Computed values

Q: What does DFT (r2SCAN) give for an O vacancy with added H near the interface of amorphous SiO2 on amorphous InGaZnO4 (model 2) (6.6 Å into the amorphous InGaZnO4 from interface 1) (remark: one site in one model; the defect moves or rebonds away from this site; a lower structure may be missing; the passivant doesn't stay bonded at the defect; its depth differs with its charge; not checked against measurements)?
A: The energy gain on capture of a free H atom (positive if bound) without change of the charge state +2 is 0.22 eV.

Task: estimate the r²SCAN on HSE06 geometries result for Ti on Si's site next to interstitial N in 4H-SiC (space group P63mc) (4H polytype, charge 0, spin 1/2, on the quasi-cubic site of Si, about Cs symmetry, nucleus: Si with 1 N at 1.67 Å and 3 C at 1.85 to 1.86 Å, 1.67 Å from the atom with the most spin).
Answer: Voronoi spin population of the atom 0.002 electrons

Q: What does rev-vdW-DF2//r²SCAN+rVV10 give for the ligand transfer F* + CCl4 → Cl* + CFCl3, which hands Cl to a top Al atom (originally bonded to 2 O and 2 F) on amorphous Al2O3 with 7.2×10¹⁴ F atoms/cm² (1.11 nm² slab cell) (remark: not checked against measurements; one patch of a glass that a learned potential made; the surface is metastable, as it has a lower form)?
A: The adsorption energy of the unreacted molecule (negative = exothermic) is -0.50 eV, the ΔE_rxn (separated reactants → separated products) is 0.08 eV, the ΔE from separated reactants to adsorbed products, prior to desorption is -0.29 eV and the desorption energy of the product molecule is 0.37 eV.

Q: What does DD-PBE0 on HSE06 geometries give for Mn on the Sn site in rutile SnO2 (space group P42/mnm) (charge 0, spin 3/2, about D2h symmetry, nucleus: O with 3 Sn at 2.06 to 2.08 Å, 4.62 Å from the atom with the most spin, mean of 2 alike)?
A: The isotropic ¹⁷O hyperfine constant A_iso is 0.28 MHz, the anisotropic part b of the ¹⁷O hyperfine interaction (A∥ = a_iso + 2b) is 0.26 MHz, the electric quadrupole interaction constant eQV_zz/h of O-17 is 6.82 MHz and the Voronoi spin population of the atom is -0.005 electrons.

Q: What does r²SCAN+rVV10//rev-vdW-DF2 give for AlHCl2* → AlCl2* + H*, Al/Cu-terminated η2-CuAl(001), axes b < c < a (remark: this method puts whole depositions too far uphill)?
A: The energy change of the surface reaction, each species adsorbed on its own is 0.31 eV.

Task: estimate the harmonic transition-state theory on optB88-vdW//rev-vdW-DF2 result for CH3C(ads) → CH2C(ads) + H(ads) on the Ir(100) surface (remark: the same calculation in rev-vdW-DF2 missed its lab check on barriers).
Answer: log₁₀ of the forward rate constant k_f (s⁻¹) at 200 °C 4.2, log₁₀ of the forward rate constant k_f (s⁻¹) at 300 °C 5.7, log₁₀ of the forward rate constant k_f (s⁻¹) at 400 °C 6.7 and log10 of the backward rate constant in site⁻¹ s⁻¹ at 300 °C and unit coverages 6.7

Q: What does DFT (r2SCAN) give for one extra Cl atom in cubic CoSi2 (space group Fm-3m) (occupying a Co site after displacing its Co atom) (remark: probably only metastable against splitting into two defects)?
A: The defect relaxation volume (192-site supercell) is 19.0 Å3, the separation between the defect atom and its nearest Si neighbour is 2.46 Å and the net atomic charge of the Cl defect atom from Bader analysis is -0.92 e.

Q: What does HISS + one-dimensional multiphonon theory with HSE06 coupling give for Sr on the Hf site in orthorhombic HfO2 (space group Pca21) (spin state with total moment 1 μB for defect charge -1 and 0 μB for defect charge -2) (remark: one charge is never the lowest (negative U); from an extrapolated curve; near or past the s-wave limit, so it only shows fast capture; such values missed their lab check badly, and real capture can be far faster)?
A: The direct non-radiative multiphonon capture cross-section for holes at 300 K, defect initially in charge state -2 is 1.7e-13 cm².